Q: What does HSE06@PBE give for ordered Ba0.5Sr0.5ZrO3 (Fm-3m)?
A: The calculated band gap Eg is 5.11 eV.